Mo on Ga's site in β-Ga2O3 (C2/m) (charge +2, spin 1/2, on the Ga site with 6 O at a mean 2.00 Å, about Cs symmetry, nucleus: Mo with 6 O at 1.90 to 2.09 Å, part of the defect and with the most spin) was studied in HSE06 (remark: transition-metal guests' couplings missed their lab check; the orbital term is left out, and may be large), where its isotropic hyperfine coupling constant a$_{iso}$ of ⁹⁵Mo equals 75.8 MHz and its anisotropic ⁹⁵Mo hyperfine constant b (A∥ = a + 2b) equals 35.0 MHz. Within PBEsol on HSE06 geometries, a $\mathrm{Mo_{Al}}$ center in corundum (alumina) (charge 0, spin 3/2, about C3 symmetry, nucleus: Mo with 6 O at 2.03 to 2.08 Å, part of the defect and with the most spin) (remark: transition-metal guests' couplings missed their lab check; the orbital term is left out, and may be large) is found to have an isotropic hyperfine coupling constant a$_{iso}$ of ⁹⁵Mo of 64.4 MHz and an anisotropic ⁹⁵Mo hyperfine constant b (A∥ = a + 2b) of -0.59 MHz.